Computed values

When GaLaB2O6 (#148) (lattice fixed to that of YGaB2O6) is calculated with HSE06+BSE (remark: doubtful), the binding energy E_b of the lowest-energy direct exciton is 1.278 eV, the optical gap (lowest bright exciton) is 6.650 eV and the refractive index n at 589 nm with electron-hole interaction is 1.876. We ran HSE06+BSE on Ge4SeF6 (#146) and found that its binding energy E_b of the lowest-energy direct exciton is 0.484 eV, its optical gap (lowest bright exciton) is 3.023 eV and its refractive index n at 589 nm with electron-hole interaction is 2.829.